Calculated properties

## ruthenium (space group #194), ordered alloy with Ni substituting for 1 of 16 Ru atoms, Ru$_{15}$Ni (P-6m2), uncharged cell, stretched in the [0001] direction with all other strains free to relax
DFT (r2SCAN) results
remark: run without spin, though a magnetic state lies lower at the highest stress
transverse strain along [2-1-10] at 10.8% tensile strain: -2.0 %
transverse strain along [2-1-10] at 12.5% tensile strain: -2.4 %
transverse strain along [2-1-10] at 15% tensile strain: -2.8 %

## bare Pt(111) substrate, ordered monolayer of the sulfonic acid C6H6O3S (R-SO3H → RSO3* + ½ H2, R = phenyl), grafting density 3.75 molecules/nm², 1 per simulation cell
r²SCAN+rVV10 on rev-vdW-DF2 geometries results
remark: not checked against measurements; includes a rearrangement of the surface
energy of reaction per attached molecule starting from the unfunctionalised substrate and the gas (negative if downhill): -0.95 eV

## the reaction CH3CC* → CH2CC* + H* on Al/Cu-terminated η2-CuAl(001) (axes b < c < a)
rev-vdW-DF2 results
remark: this method missed its lab check
E$_{TS}$ − E$_{IS}$, with the adsorbed reactant as initial state: 1.32 eV

## amorphous In-Ga-O with In:Ga = 1:2, Ga atom (bonded to 5 O; to 6 O without the defect; 3.94 Å from the defect) at an O vacancy (charge +2; the missing O was bonded to 1 In and 2 Ga; nearest metals Ga at 2.1 Å, Ga at 2.2 Å, In at 2.9 Å, In at 3.3 Å and Ga at 3.4 Å)
LAK on r²SCAN geometries results
remark: such values missed their lab check; a learned potential made the glass
⁷¹Ga C_Q: -18.3 MHz

## Si(100)(2×1) with 0.5 ML OH and 0.5 ML H paired on each dimer, with OH confined to one side of the row, C atom (in C4H12NSi; bonded to 3 H and C; one of 2 alike) of the adsorbed product of the step O-H* + SiH2(NEt2)2 → O-SiH2(NEt2)* + HNEt2, surface coverage 0.85 nm⁻²
HSE06 ΔSCF on r²SCAN+rVV10 geometries results
remark: its lab check passed, but had no case like this; the surface is metastable, as it has a lower form; the product may have lower forms
E$_B$(C 1s) (adsorbate-free surface E$_{vac}$ = 0, calibrated to one experimental line): 289.74 eV

## third transition state in the aqueous cleavage of the Zr-N bond of ZrF3-NHZr(OH)3 (a cluster model of the oxidised surface of a nitride of Zr) by H2O2 (keeping its O-O bond), 3 further explicit waters, etchant at 1 mol/L, a path on which the metal first binds the new group; at this point: Zr-N breaks and H transfer
B3LYP-D4/C-PCM results
internuclear distance of the scissile Zr–N bond to the leaving group: 3.371 Å
magnitude of the imaginary frequency ν‡: 86 1/cm

## HCO* dissociation to CH* + O* over Si-precovered, Si-terminated Mo$_3$Si(110) (17.7 adatoms/nm²), simulation cell of 1.35 nm² in the surface plane
RPBE//rev-vdW-DF2 results
remark: the surface itself rearranges; the search may have missed a lower arrangement of the layer
E$_{TS}$ − E$_{IS}$, with the adsorbed reactant as initial state: 0.59 eV
difference in gas-referenced transition-state energy between the covered and clean surfaces (covered − clean): -0.19 eV

## adsorbate-free W(110), surface W atom (bonded to 10 W, and to O of the adsorbate; 0.1 Å above the adsorbate-free surface's top heavy atom; one of 3 alike) beside intact adsorbed CF3COOH, surface coverage 0.88 nm⁻²
PBEsol ΔSCF on r²SCAN+rVV10 geometries results
remark: its lab check passed, but had no case like this
W 4f7/2 core-level binding energy (CLBE, Fermi-level reference, aligned to one measured peak): 31.41 eV
W 4f7/2 relative binding energy (substrate line set to zero): 0.02 eV

## adsorbate-free Rh(111), W atom (in Cl3W; bonded to 3 Cl, and to 4 Rh of the surface) of the adsorbed product of the step WCl4* → WCl3* + Cl* (earlier: WCl5 dissociates at its bond to Cl), surface coverage 1.01 nm⁻²
PBEsol ΔSCF on r²SCAN+rVV10 geometries results
remark: not checked against measurements; the product may have lower forms; less sure for a transition metal in a compound
W 4f7/2 BE shift from W with 6 bonded F neighbors in WF$_6$ vapor (WF of the adsorbate-free surface added): -7.59 eV

## AlP (space group F-43m), in shear on (111) along [11-2], other stresses relaxed
DFT (r2SCAN) results
strain perpendicular to the slip plane at a shear strain of 1.4%: 0.0 %
strain perpendicular to the slip plane at a shear strain of 3.5%: 0.0 %
strain perpendicular to the slip plane at a shear strain of 7%: 0.0 %
strain perpendicular to the slip plane at a shear strain of 10.5%: 0.0 %
strain perpendicular to the slip plane at a shear strain of 14%: -0.1 %
strain perpendicular to the slip plane at a shear strain of 17.5%: -0.2 %

## N diffusion into the Al-terminated NiAl(100) surface, N overlayer of areal density 10.6 nm⁻² (7 atoms per cell), most weakly held atom penetrating from its optimal site on the surface to its optimal site no more than 2.15 Å beneath it, remainder left adsorbed
r²SCAN+rVV10 on rescaled rev-vdW-DF2 geometries results
remark: not checked against measurements
energy barrier for the entire pathway, neglecting zero-point vibrational energy: 5.64 eV

## rutile TiO2 with 3 Ta for Ti and 1 Li for Ti in 16 formula units, lowest arrangement found, stress-free, space group Cm, the ideal rutile cell's axes a ≤ b, single domain at 0 K and fixed strain
DFT (PBEsol) results
remark: the same calculation in r2SCAN+rVV10 missed its lab check; the rutile cell can't hold a distortion that may lower it; functionals disagree on how polar it is; the cell is polar, so this may be a frozen ferroelectric's response; undoped rutile TiO2 comes out much too soft
dielectric constant along b between fields of ±1 MV/cm: 178
polarization change ΔP along b under a field of 1 MV/cm applied in the stiffer sense: 15.48 μC/cm²
b-axis energy storage density (ESD) at 1 MV/cm in the stiffer sense: 7.01 J/cm³
induced polarisation along the b axis at 1 MV/cm (softer polarity): 15.94 μC/cm²
ESD at 1 MV/cm along b (softer bias polarity): 7.24 J/cm³

## HfO2, recoiling O atom, monoclinic baddeleyite structure, axes a < b < c, β = 99°, bonded to 4 Hf, 192-atom cell at 0 K, kicked about 3° off the line of one of its bonds, away from that neighbour, 43° from pointing at a bonded neighbour, 129° from the c axis, on a line that passes 0.9 Å from the O atom 3.7 Å ahead, one trajectory after a recoil of 35.7 eV
r²SCAN molecular dynamics results
time of maximum potential energy: 34.0 fs
displacement of the primary knock-on atom from its lattice site at maximum potential energy: 5.27 Å
Hf–Hf distance of closest approach in the simulation cell: 2.83 Å
Hf–O distance of closest approach in the simulation cell: 1.41 Å
O–O distance of closest approach in the simulation cell: 1.17 Å

## α-cristobalite SiO$_2$(101) surface with a single-silanol density of 4.9 nm⁻², reaction O-Mn(C5H5)* + H2O → O-Mn(OH)* + CpH (co-reactant's ligand exchange; following O-H* + MnCp2 → O-Mn(C5H5)* + CpH; the grafted Mn is bonded to one O and one OH of the surface), 1.63 nm² slab cell
transition-state theory on rev-vdW-DF2//r²SCAN+rVV10 results
remark: r2SCAN+rVV10 missed its lab check on barriers; a lower path may exist; the products lie above the transition state; the reference surface isn't in its lowest form; the reference surface relaxed to a lower form
log k (base 10, s⁻¹) referenced to the adsorbed state, T = 300 °C: 8.9
log k (base 10, s⁻¹) referenced to the adsorbed state, T = 400 °C: 9.4

## SiFN(CH3)2 adsorbed on Co/Si-terminated CoSi2(110)
rev-vdW-DF2 results
remark: the surface itself rearranges
shortest interfacial N–Si bond, adsorbate N to surface Si: 1.95 Å
shortest interfacial Si–Co bond, adsorbate Si to surface Co: 2.16 Å
nearest-neighbor distance from adsorbate Si to surface Si: 2.40 Å
max. C-N bond length (adsorbate): 1.50 Å
d(N–Si) in the adsorbate: 1.93 Å
d(Si–F) in the adsorbate: 1.64 Å

## zinc blende Si$_{0.5}$Ge$_{0.5}$, manganese interstitial defect, an ordered alloy, charge +1, spin 2, about C3v symmetry, nucleus: Ge with 4 Si at 2.39 to 2.47 Å and 1 Mn at 2.83 Å, 2.83 Å from the atom with the most spin, mean of 3 alike
hybrid DFT (HSE06) results
remark: the isotropic part lacks core polarization
smallest-magnitude principal value of the ⁷³Ge hyperfine tensor: -1.33 MHz
intermediate-magnitude principal value of the ⁷³Ge hyperfine tensor: -1.97 MHz
⁷³Ge principal hyperfine coupling constant (largest in magnitude): -2.15 MHz

## bare bixbyite Y2O3(111), etch step *OH + *OH → *O + H2O(g) (H2O forming from OH and a neighbouring OH; once the site has reacted with 2 HBr), 1.94 nm² cell
transition-state theory on HSE06-D3(BJ)//r²SCAN+rVV10 results
remark: not checked against measurements; the initial surface may have a lower form; the products lie above the transition state; the saddle may be that of another motion
base-10 logarithm of the rate constant k (s⁻¹) for crossing the activation barrier at 25 °C: -24.2
base-10 logarithm of the rate constant k (s⁻¹) for crossing the activation barrier at 250 °C: -8.0
base-10 logarithm of the rate constant k (s⁻¹) for crossing the activation barrier at 600 °C: 0.5

## aqueous Ge(OH)$_3$-SiH$_3$ + NH$_2$O⁻ reaction (Ge–Si cleavage, SiGe cluster model), 3 extra explicit H2O, [etchant] = 1 M, associative pathway
ωB97M-V/C-PCM//B3LYP-D4 results
remark: this method missed its lab check; B3LYP-D4 and ωB97M-V disagree, so the saddle may be misplaced; ωB97M-V's barriers for Ge and SiGe are far above those from measured etch rates
Gibbs free energy barrier at 25 °C (largest rise from the reactants or any preceding minimum): 95.0 kJ/mol
common logarithm of the transition-state theory (TST) rate per bond per second in 1 molar etchant at 25 °C: -3.8

## EtOH adsorbed on fluorinated α-Al2O3(0001), with 5.1 terminal F and 5.1 bridging F per nm², coverage 0.73 per nm², intact
rev-vdW-DF2//r²SCAN+rVV10 results
remark: not checked against measurements; a bond of the surface opens
binding energy to the surface (negative if bound): -1.51 eV

## uncovered amorphous InGaZnO$_4$, band of the Ga-C stretch of CH3 bonded to Ga (one mode per cell) at the reacting site after the step AlMe2* → AlMe* + Me* (earlier: AlMe3 monomer dissociates at its bond to Me), lateral cell size 1.2 nm²
DFT (PBEsol) results
remark: not checked against measurements; one small patch, and a learned potential made the glass; the product may have lower forms
I$_{IR}$ per cell (E ⊥ surface): 4.7 km/mol

## homogeneous gas reaction Al(C$_2$H$_5$)$_3$ + Cl → Al(C$_2$H$_4$)(C$_2$H$_5$)$_2$ + HCl (abstraction by Cl)
PBE0-D3(BJ)//ωB97X-D3(BJ) results
reaction enthalpy ΔH$_r$ (298 K): -78.9 kJ/mol

## interstitial hydrogen near the interface of an Al$_2$O$_3$ layer on In-terminated InP(001), 4.4 Å into the amorphous Al2O3 from interface 1, the upper cation-terminated (001) face of InP against Al2O3, bonded to 1 O at charge +1, bonded to 2 Al at charge -1
hybrid DFT (HSE06) results
remark: one site in one model; one charge is only metastable; its depth differs with its charge; this method missed its lab check; includes rebonding
mass-weighted displacement ΔQ between charge states +1 and 0: 7.8 amu^½ Å

## bixbyite indium oxide (space group #206), molybdenum-for-indium substitution, charge +1, spin 1, on the In site with 6 O at a mean 2.19 Å, about C2 symmetry, nucleus: Mo with 6 O at 2.01 to 2.16 Å, part of the defect and with the most spin
r²SCAN on HSE06 geometries results
remark: transition-metal guests' couplings missed their lab check; the orbital term is left out, and may be large
A$_{iso}$(⁹⁵Mo): 75.0 MHz
anisotropic ⁹⁵Mo hyperfine constant b (A∥ = a + 2b): -8.47 MHz

## SiC (polytype 4H, P63mc) with 7.6×10²⁰ cm⁻³ of Ti impurities at 1.56% occupancy of the C sublattice, periodically repeated neutral dopants, k site coordinated by 4 Si, r2SCAN lattice constants of the pristine host, site symmetry m, no SOC
LAK on r²SCAN geometries results
remark: not checked against measurements
ΔE$_C$ on doping, lowest sublevel of the split edge: -0.106 eV
fraction of conduction-band-edge spectral weight in the lowest of the split levels: 19 %
ΔE$_C$ on doping, 2nd-lowest sublevel of the split edge: -0.058 eV
Bloch spectral weight of the next-to-lowest level of the split CB edge: 26 %
ΔE on doping (3rd-lowest sublevel of the split CB edge): 0.027 eV
share of spectral weight in the third-lowest sublevel of the split CBM: 11 %